DFT results

orthorhombic Mg₂ZnO₃ (Immm) was studied in r2SCAN, where its EST (hole) equals 0.42 eV and its energy of the self-trapped hole level above the valence band maximum equals 1.13 eV.
Within r2SCAN+rVV10, cubic Y₄CuTe₃ (Pm3̄m) is found to have a calculated bandgap of 0.0 eV.
trigonal Li₂Sr₃CaY₂Mg₁₀N₁₂ (P3m1) was studied in r2SCAN, where its density equals 3.75 g/cm3, its energy above the convex hull of competing phases equals 21 meV per atom and its crystal binding energy relative to isolated atoms equals 4.11 eV per atom.
trigonal CsLiMg₃(BF₄)₈ (P3̄) was studied in r2SCAN, where its shear modulus equals 7 GPa and its tensile modulus equals 14 GPa.
Within r2SCAN, tetragonal Mn₂CoGe (P4/nmm) is found to have a formation enthalpy of -0.2 eV per atom.
Within DD-r2SCANH with spin-orbit coupling, rhombohedral K₁₂Hg₂AsTe₅ (R3̄m) is found to have a calculated bandgap of 1.9 eV.
monoclinic CsNaBa₂Hg₂Te₂Se₂F₂ (Cm) was studied in r2SCAN+rVV10, where its calculated bandgap equals 1.7 eV.
hexagonal HfTi₂PbC₂ (P6₃/mmc) was studied in r2SCAN, where its density equals 9.62 g/cm3, its energy above the convex hull of competing phases equals -9 meV per atom, its crystal binding energy relative to isolated atoms equals 6.47 eV per atom and its electronic density of states at the Fermi level N(EF) equals 0.34 per eV per atom.
Within r2SCAN, trigonal SiAsH(112̄0) surface (P3m1) is found to have a surface energy σ of 0.6 J/m².
monoclinic KLaHf₂Te₂O₁₂ (Pc) was studied in r2SCAN, where its cell volume per atom equals 14 Å³ per atom.
monoclinic Lu₁₂Zr₁₀GeSiO₄₂ (Cm) was studied in r2SCAN, where its shear modulus equals 31 GPa and its tensile modulus equals 84 GPa.
Within r2SCAN, tetragonal TiNiRh₂(001) surface (P4₂/mmc) (without spin polarization) is found to have a surface energy σ of 2.6 J/m².
rhombohedral Zr₃₀In₅CBi₁₈ (R3̄m) was studied in r2SCAN, where its bulk modulus B0 equals 100 GPa.
Te2Se (P63mc) was studied in HSE06, where its calculated bandgap equals 0.6 eV.
orthorhombic Ni₃Ge₃V₂O₁₂ (I2₁2₁2₁) was studied in r2SCAN+U, where its bulk modulus B0 equals 186 GPa.
NaInSe2 (R-3m) was studied in r2SCAN, where its shear modulus equals 27 GPa and its tensile modulus equals 67 GPa.
hexagonal MnAs₂O₆ (P6₃/mcm) was studied in r2SCAN+U, where its bulk modulus B0 equals 153 GPa.
Within HSE06, orthorhombic SrCaSi (Pnma) is found to have a calculated smallest direct gap of 0.86 eV.
tetragonal BaAg₂GeS₄ (I4̄2m) was studied in DD-r2SCANH with spin-orbit coupling, where its offset of the lowest direct gap above the band gap computed with DD-r²SCANH equals 0.42 eV.
He at an interstitial site (Heᵢ) in rhombohedral Ca₂Sc₈N₉ (R3̄m) was studied in r2SCAN, where its change in the cell's net magnetic moment due to a single helium interstitial equals 0.00 μB.
Within r2SCAN, cubic AgCu₃I₄(100) surface (P4̄3m) is found to have a surface energy σ of 0.1 J/m².
rhombohedral Na₉Li₃BiNb₃O₁₆(123̄2) surface (R3m) was studied in r2SCAN (remark: may be polar), where its surface energy σ equals 0.8 J/m².
Within r2SCAN, hexagonal La₂CoSi (P6₃/mmc) is found to have a density of 5.42 g/cm3, an energy above the convex hull of competing phases of 58 meV per atom, a crystal binding energy relative to isolated atoms of 4.75 eV per atom and an electronic density of states at the Fermi level N(EF) of 0.71 per eV per atom.
ThCr2Si2-type NdIr₂Si₂ was studied in r2SCAN, where its bulk modulus B0 equals 171 GPa.